DFT results

aluminum in Fm-3m, unsupported (111) film with a thickness of 1.15 nm, made, 5 atomic layers, with 7.3 Cl atoms/nm² adsorbed in an ordered layer on the top face by PBEsol on rescaled r2SCAN geometries (remark: this method missed its lab check on elements' work functions) => WF (avg. of top and bottom faces) 4.31 eV
scandium trialuminide in Pm-3m, Fe at the Al position (Fe_Al) by r2SCAN + defect scattering theory (remark: not checked against measurements; the functionals differ widely) => residual resistivity per atomic percent in the dilute limit 8.56 μΩ cm per at.%
H interstitial near the amorphous HfO₂/amorphous SiO₂ interface, 5.5 Å into the amorphous HfO2 from interface 2, bonded to 1 O at charge +2, bonded to 3 Hf at charge -1, Fermi level at the VBM of amorphous HfO2, against H2 molecules by HISS (remark: one site in one model; not checked against measurements) => defect formation energy E_f for q = +1 -4.20 eV, defect formation energy E_f for q = -1 5.02 eV
Σ35 (513)[11-2] symmetric tilt grain boundary in fcc Ag by DFT (PBEsol) (remark: not checked against measurements) => interfacial work of separation 1.90 J m-2
(2×2) phase of fcc-site O on Ir(111) at 1/4 ML coverage, Cl atom (in Cl2Si; bonded to Si, and to Ir of the surface) of reacted SiHCl3 (split into Cl2Si (on Ir and O), H (on O) and Cl (on Ir)), coverage 0.98 per nm² by RPBE ΔSCF on r2SCAN+rVV10 geometries (remark: not checked against measurements; other products may be lower) => Cl 2p3/2 core-electron binding energy shift (ΔCEBE) relative to Cl bound to Si in an isolated SiHCl₃ molecule once the adsorbate-free substrate's work function is added -2.08 eV
amorphous Al₂O₃ film surface with an areal OH density of 7.2/nm², reaction O-H* + MoF6 → O-MoF5* + HF at a full inhibitor layer of (dimethylamino)trimethylsilane (bound by SiMe3(NMe2) + H* → SiC3H9* + C2H7N; 2.7 per nm²), less one molecule per cell,, 1.11 nm² cell by r2SCAN+rVV10 (remark: not checked against measurements; one patch of a glass that a learned potential made; the slab has a lower form) => transition-state energy referenced to the reactants at infinite separation -0.38 eV, activation energy E_a referenced to the adsorbed state 0.66 eV, E_TS(inhibited) − E_TS(uninhibited), each at its best site 0.87 eV, reaction energy with the products still adsorbed, referenced to the separated reactants -1.52 eV, ΔE_rxn (separated reactants → separated products) -1.13 eV
amorphous mixed oxide of indium, gallium and zinc in the atomic proportions 1:3:2, H atom (neighbours Zn at 1.86 Å (which has 3 O), In at 1.89 Å (5 O); nearest O at 2.38 and 2.48 Å) at an O vacancy holding one H (charge -1; as H on metal; the missing O was bonded to 1 In, 1 Ga and 2 Zn; nearest metals Zn at 1.4 Å, Ga at 1.6 Å, Zn at 2.3 Å, In at 2.4 Å and Ga at 3.4 Å) by HSE06 on r2SCAN geometries (remark: such values missed their lab check, which had only other elements; a learned potential made the glass; it may ionize in a larger cell; metals trap two of the electrons, and in HSE06 such forms are almost never as stable as charge +1) => ²H quadrupolar coupling constant (C_Q) 0.043 MHz, asymmetry parameter η of the electric field gradient tensor 0.14
hcp Ru(0001) / L12 Al3Zr(111) junction, listed from the bottom up, matched at 13:3 surface cells, strained by up to 1.3%, each crystal's close-packed rows turned from the last one's by 16° by PBEsol + Landauer transport (remark: the same calculation in r2SCAN missed its lab check on sharp joins of pure metals; an idealized interface) => area-normalized resistance 1.72 fΩ m², mean electron reflection probability for incidence from the lower Ru 77.3 %, mean interface reflection probability for electrons from the upper Al₃Zr 52.3 %, Landauer G/A 0.3774 ×10¹⁵ S/m²
conversion of surface-bound MoF₆ and AlH₂ into surface-bound MoF₅ and AlH₂F on Mo(110) by rev-vdW-DF2 (remark: this method puts whole depositions too far uphill; an adsorbed state has a lower form, perhaps behind a barrier) => reaction energy at infinite separation of the adsorbed species -2.69 eV
symmetric (302)[010] tilt boundary of a rutile TiO₂ bicrystal by r2SCAN meta-GGA (remark: not checked against measurements; may depend on the cell's size; a lower structure may exist; the boundary is a wide layer) => reversible work of separation into plain, relaxed crystal faces 2.14 J m-2
wurtzite GaN with Sc on 20.8% of the cation sites, stress-free, one quasi-random Ga38Sc10N48 cell, uniform polarization reversal through the layered hexagonal structure by r2SCAN meta-GGA => c-axis spontaneous polarization, half the polarization change on switching 123.5 μC/cm2
clean Si(001)-2×1, with its top layer of Ge, reaction Ge2H6(g) → GeH3* + GeH3* (dissociative adsorption; the two halves go to facing atoms of two dimer rows) at whichever two nearby dimer atoms give the lowest path (bare Ge and bare Ge), 2.36 nm² cell by RPBE//r2SCAN+rVV10 (remark: r2SCAN+rVV10 missed its lab check on barriers) => E_a (relative to the adsorbed state) 0.84 eV, apparent barrier referenced to separated reactants 0.99 eV, activation energy of the reverse reaction 1.54 eV, energetic span of the reaction path (largest rise from any state to a later one) 0.99 eV
amorphous mixed oxide of indium, gallium and zinc in the atomic proportions 2:1:3, O atom (neighbours Ga at 1.92 Å (which has 5 O), Zn at 1.98 Å (5 O), Zn at 1.98 Å (4 O), Ga at 2.14 Å (4 O); 2.7 Å from the defect) at an O vacancy (charge 0; the missing O was bonded to 1 In, 1 Ga and 2 Zn; nearest metals Ga at 1.7 Å, In at 1.9 Å, Zn at 2.0 Å, Zn at 2.6 Å and Ga at 2.8 Å) by HSE06 on r2SCAN geometries (remark: such values missed their lab check; a learned potential made the glass; it may ionize in a larger cell) => C_Q(¹⁷O) 2.91 MHz, asymmetry parameter η of the electric field gradient tensor 0.27
wurtzite AlN in P63mc, O on N's site next to a vacancy of Al, charge +1, spin 3/2, about Cs symmetry, nucleus: N with 4 Al at 1.89 Å, 2.87 Å from the atom with the most spin, mean of 2 alike by HSE06 hybrid DFT (remark: a state with opposed spins is lower; the ground state is unsure) => local p-channel spin population (PAW-sphere projection) 0.032 electrons
zirconium nitride in Fm-3m, vacancy-mediated migration of Sn, on N's site, paired with a vacancy of N, rich limits set by the pure elements or spontaneous vacancies, ignoring other compounds by optB86b-vdW on r2SCAN geometries (remark: the same calculation in r2SCAN missed its lab check; diffusion in real samples may be far faster) => activation energy of diffusion with equilibrium vacancies, Zr-rich 2.96 eV, activation energy of diffusion with equilibrium vacancies, N-rich 5.78 eV
an isolated pair of neutral Mo and Ru atoms, lowest electronic state found, relative to the separate atoms by scalar-relativistic MP2 (remark: not checked against measurements; less sure, as one determinant describes the pair poorly; far from CCSD(T), as second order isn't enough) => interatomic potential at 1.4 Å 15.43 eV, interatomic potential at 1.5 Å 5.094 eV, interatomic potential at 1.6 Å -0.761 eV, interatomic potential at 1.8 Å -5.950 eV